Computed values

r2SCAN-D4//ωB97X-D3(BJ) run on product complex of the gas-phase oxygen transfer CrO2Cl2 + CO → CrOCl2 + CO2, S = 0 (remark: not checked against measurements; spin-contaminated) finished: enthalpy at 298 K relative to the separated reactants = -120.6 kJ/mol
PBE0-D3(BJ)/SMD//B3LYP-D4 run on Si–C bond cleavage in the low-k organosilicate cluster model Si(OH)₃–CH₃ by two HF molecules in aqueous solution, 3 extra explicit H2O, [preassociated etchant] = 1 M, associative mechanism (remark: this method missed its lab check) finished: Gibbs energy of the reactant complex relative to the separated reactants (25 °C) = 16.9 kJ/mol, Gibbs energy of the first transition state relative to the separated reactants (Si-F forms, 25 °C) = 69.5 kJ/mol, Gibbs energy of the intermediate relative to the separated reactants (adduct, 25 °C) = 62.9 kJ/mol, Gibbs energy of the second transition state relative to the separated reactants (Si-C breaks and 2 H transfers, 25 °C) = 164.4 kJ/mol, Gibbs energy of the product complex relative to the separated reactants (25 °C) = -81.8 kJ/mol
HSE06 on r2SCAN geometries run on amorphous Ga-Zn oxide (Ga:Zn = 1:1), Ga atom (bonded to 4 O; 1.76 Å from the defect) at an O vacancy (charge +2; the missing O was bonded to 2 Ga and 2 Zn; nearest metals Ga at 1.8 Å, Ga at 2.4 Å, Zn at 2.5 Å, Zn at 2.8 Å and Zn at 2.8 Å) (remark: such values missed their lab check; a learned potential made the glass; includes a lasting rearrangement of the glass) finished: quadrupole coupling C_Q of ⁷¹Ga = -16.4 MHz
ωB97M-V//ωB97X-D3(BJ) run on reaction GeF₄(OH₂)(g) + e⁻ → GeF₄(g) + H₂O⁺(g) + 2e⁻ (remark: not checked against measurements) finished: thermochemical threshold energy at 0 K = 12.79 eV